Calculated properties

Task: estimate the GAM result for CrSi$_2$ (Fddd) (+3% biaxial (001) strain at constant perpendicular cell length).
Answer: elastic strain energy 36.10 meV per atom and mean in-plane normal stress in the tension-positive convention 17.43 GPa